We ran HSE06 on a Ti-for-Hf substitution complexed with a vacancy on the O sublattice in ferroelectric orthorhombic HfO2 (charge -2, spin 1, on the O site with 4 Hf at a mean 2.18 Å, about C1 symmetry, nucleus: O with 2 Hf at 2.04 Å and 1 Ti at 2.19 Å, 2.19 Å from the atom with the most spin) (remark: the electron may be partly the host's own; the sign means little, as η is near 1) and found that its ¹⁷O C_Q is -1.24 MHz and its asymmetry parameter of the electric-field-gradient (EFG) tensor is 0.97.

When a C-for-O substitution complexed with an Y-for-Hf substitution in ZrHfO4 (space group Pc) (polar orthorhombic phase, Hf and Zr in alternate (001) planes, charge 0, spin 1/2, on the O site with 2 Hf and 2 Zr at a mean 2.19 Å, about C1 symmetry, nucleus: O with 2 Zr at 1.99 to 2.15 Å and 1 Y at 2.25 Å, 2.62 Å from the atom with the most spin) is calculated with PBEsol on HSE06 geometries (remark: this charge is never the stable one; the sign means little, as η is near 1), the ¹⁷O C_Q is 0.89 MHz.

We ran r²SCAN on HSE06 geometries on a Ge-for-Zr substitution complexed with a Ti-for-Zr substitution in baddeleyite (ZrO2) (charge +1, spin 1/2, about C1 symmetry, nucleus: O with 1 Ti at 1.91 Å and 2 Zr at 2.11 to 2.14 Å, 2.57 Å from the atom with the most spin) (remark: a lower, rearranged state exists) and found that its ¹⁷O C_Q is -1.42 MHz and its net spin within the atom's Voronoi cell is 0.020 electrons.

When a Hf-for-Si substitution complexed with a Hf-for-Si substitution in low quartz (SiO2) (charge -1, spin 1/2, about C1 symmetry, nucleus: O with 1 Si at 1.58 Å and 1 Hf at 1.95 Å, 3.7 Å from the atom with the most spin) is calculated with r²SCAN on HSE06 geometries, the ¹⁷O C_Q is -2.77 MHz and the net spin within the atom's Voronoi cell is 0.068 electrons.

When a La-for-Zr substitution complexed with a La-for-Zr substitution in ZrSiO4 (space group I41/amd) (charge -1, spin 1/2, about Cs symmetry, nucleus: O with 1 Si at 1.61 Å, 1 Zr at 2.09 Å and 1 La at 2.49 Å, 4.53 Å from the atom with the most spin) is calculated with r²SCAN on HSE06 geometries, the ¹⁷O C_Q is -2.85 MHz and the net spin within the atom's Voronoi cell is 0.069 electrons.

When a Si-for-Al substitution complexed with a Si-for-Al substitution in θ-Al2O3 (space group C2/m) (charge -1, spin 1/2, on the Al site with 4 O at a mean 1.77 Å and the Al site with 6 O at a mean 1.93 Å, about Cs symmetry, nucleus: O with 3 Al at 1.77 to 1.82 Å, 3.25 Å from the atom with the most spin) is calculated with r²SCAN on HSE06 geometries (remark: this charge is never the stable one), the ¹⁷O C_Q is 3.42 MHz and the net spin within the atom's Voronoi cell is 0.057 electrons.

When a Zn-for-Y substitution in cubic Y2O3 (charge +1, spin 1, on the Y site with 6 O at a mean 2.28 Å, about C2 symmetry, nucleus: O with 4 Y at 2.24 to 2.38 Å, 2.8 Å from the atom with the most spin, mean of 2 alike) is calculated with HSE06 (remark: a lower, rearranged state exists; the sign means little, as η is near 1), the ¹⁷O C_Q is -1.13 MHz and the asymmetry parameter of the electric-field-gradient (EFG) tensor is 0.99.

When an Al-for-Ge substitution complexed with a N-for-O substitution in alpha-quartz GeO2 (charge +1, spin 1/2, about C1 symmetry, nucleus: O with 2 Ge at 1.72 to 1.75 Å, 3.0 Å from the atom with the most spin) is calculated with r²SCAN on HSE06 geometries, the ¹⁷O C_Q is -7.86 MHz and the net spin within the atom's Voronoi cell is 0.015 electrons.

We ran r²SCAN on HSE06 geometries on Al on Ga's site next to Li on Ga's site in beta-Ga2O3 (space group C2/m) (charge 0, spin 1, on the Ga site with 4 O at a mean 1.84 Å and the Ga site with 6 O at a mean 2.00 Å, about C1 symmetry, nucleus: O with 1 Ga at 1.90 Å, 1 Al at 1.94 Å and 1 Li at 1.98 Å, 3.06 Å from the atom with the most spin) and found that its ¹⁷O C_Q is -10.8 MHz and its net spin within the atom's Voronoi cell is 0.731 electrons.